We ran r²SCAN+rVV10 on RbVBr₃ (space group No. 20) and found that its heat of formation is -1.57 eV per atom.